ScAgCd2 [Fm-3m] by rSCAN -> formation energy -0.22 eV/atom
BaNiCu [P6̄m2, no. 187], in the BaNiZn lattice by DFT (r2SCAN) -> magnetic moment 0.00 μB/atom
LaNaOS [P4/nmm, no. 129] by BEEF-vdW -> lowest optical phonon at the zone centre (negative if imaginary) 69.89 cm⁻¹
ordered CdS₀.₅Se₀.₅ [I4₁/amd, no. 141] by optB88-vdW -> formation energy -0.60 eV/atom
Ga₆P₂AsSb₃ [P3m1, no. 156], uniaxially strained by +1.2% along [0001] by PET-MAD-S 1.6 (machine-learned potential) -> volume 25.0 Å³/atom
fluorite-type CoSi₂ [Fm3̄m, no. 225] by DFT (LDA) (remark: without LO-TO splitting) -> highest zone-center phonon 348 cm-1
BaZnGa₂Si [I4̄m2, no. 119] by DFT (PBEsol) -> resistivity times mean free path, ρλ (along c) 37.83 10⁻¹⁶ Ω m²
ordered Si₀.₅Ge₀.₅ [Iba2, no. 45] by DFT (PBEsol) (remark: metallic, and in good metals electrons carry most of the heat; the lattice part leaves out scattering by electrons, so may be too high) -> lowest optical phonon at the zone centre (negative if imaginary) 94.86 cm⁻¹, mean lattice thermal conductivity at 300 K 7.540 W/(m K), mean lattice thermal conductivity at 300 K with a single isotope of each element 7.871 W/(m K)
SrVAsO₆ [P312, no. 149] by DD-RSH-CAM -> calculated band gap 4.58 eV
SrCuO₂ [Cmcm, no. 63] by hybrid DFT (HSE06) -> formation energy -1.59 eV/atom
V₃C₂N [Immm, no. 71] by MS-PBEl -> density of states within about 0.2 eV of the Fermi level 0.604 states/eV per atom
Na4ZnAs2 [R-3m], -1.6% biaxial strain in the (0001) plane by PET-MAD-S 1.6 (machine-learned potential) -> lowest optical phonon at the zone centre (negative if imaginary) 37.20 cm⁻¹